DFT results

| Compound | Symmetry | Case | Method | Result |
|---|---|---|---|---|
| trigonal FeTe2V | P3m1 | - | r²SCAN+rVV10 | calculated density 5.81 g/cc; energy above the lowest-energy combination of other phases 205 meV atom⁻¹; E_coh per atom 3.92 eV atom⁻¹; total DOS at the Fermi energy 1.01 per eV per atom |
| monoclinic Al2Mo3Si4 | C2 | - | r2SCAN | calculated density 6.04 g/cc; energy above the lowest-energy combination of other phases 2 meV atom⁻¹; E_coh per atom 5.19 eV atom⁻¹; total DOS at the Fermi energy 0.49 per eV per atom |
| trigonal IrTiZn | P-3m1 | - | r2SCAN | calculated density 11.63 g/cc; energy above the lowest-energy combination of other phases -33 meV atom⁻¹; E_coh per atom 5.13 eV atom⁻¹; total DOS at the Fermi energy 0.23 per eV per atom |
| tetragonal PW3 | I-42m | - | r2SCAN | calculated density 16.63 g/cc; energy above the lowest-energy combination of other phases 104 meV atom⁻¹; E_coh per atom 6.93 eV atom⁻¹; total DOS at the Fermi energy 0.57 per eV per atom |
| CoNi47Ge16 | I4/mmm | - | r2SCAN | calculated density 9.36 g/cc; energy above the lowest-energy combination of other phases 4 meV atom⁻¹; E_coh per atom 4.70 eV atom⁻¹; total DOS at the Fermi energy 0.42 per eV per atom |
| orthorhombic Ga4Pd3Y2 | Pbcn | - | r2SCAN | calculated density 8.00 g/cc; energy above the lowest-energy combination of other phases 47 meV atom⁻¹; E_coh per atom 4.35 eV atom⁻¹; total DOS at the Fermi energy 0.46 per eV per atom |
| monoclinic Hg3Se2Te | Cc | - | r²SCAN+rVV10 | calculated density 7.97 g/cc; energy above the lowest-energy combination of other phases 21 meV atom⁻¹; E_coh per atom 1.89 eV atom⁻¹; total DOS at the Fermi energy 0.01 per eV per atom |
| tetragonal Fe2Ge2Th | I4/mmm | - | r2SCAN | calculated density 9.21 g/cc; energy above the lowest-energy combination of other phases -7 meV atom⁻¹; E_coh per atom 5.03 eV atom⁻¹; total DOS at the Fermi energy 0.36 per eV per atom |
| triclinic BIn16O24 | P1 | without spin polarization | r2SCAN | calculated density 6.81 g/cc; E_coh per atom 4.52 eV atom⁻¹; total DOS at the Fermi energy 0.073 per eV per atom |
| Nb36Ga17C18As | P-6m2 | - | r2SCAN | calculated density 7.70 g/cc; energy above the lowest-energy combination of other phases 5 meV atom⁻¹; E_coh per atom 6.44 eV atom⁻¹; total DOS at the Fermi energy 0.39 per eV per atom |
| NbCoRu | Imma | - | r2SCAN | calculated density 9.83 g/cc; energy above the lowest-energy combination of other phases 118 meV atom⁻¹; E_coh per atom 5.91 eV atom⁻¹; total DOS at the Fermi energy 0.91 per eV per atom |
| orthorhombic Co4Ir5 | Immm | - | r2SCAN | calculated density 17.15 g/cc; energy above the lowest-energy combination of other phases 71 meV atom⁻¹; E_coh per atom 5.99 eV atom⁻¹; total DOS at the Fermi energy 1.04 per eV per atom |
| Ca7Ag16CuTe16 | Cm | - | HSEsol | calculated density 6.46 g/cc; energy above the lowest-energy combination of other phases 19 meV atom⁻¹ |
| Sr7BiW16O48 | P1 | - | r²SCAN+U | calculated density 7.31 g/cc; energy above the lowest-energy combination of other phases 93 meV atom⁻¹ |
| HfWRe | I4mm | - | r2SCAN | calculated density 17.89 g/cc; E_coh per atom 7.51 eV atom⁻¹; total DOS at the Fermi energy 0.358 per eV per atom |
| rhombohedral GaRu3Sc4 | R-3m | - | r2SCAN | calculated density 6.84 g/cc; energy above the lowest-energy combination of other phases 7 meV atom⁻¹; E_coh per atom 5.38 eV atom⁻¹; total DOS at the Fermi energy 0.49 per eV per atom |